Computed values

1. In4Te2SeS, sheet, +0.75% uniaxial strain along a shortest lattice vector: r²SCAN+rVV10 (remark: doubtful) ionization potential 5.6 eV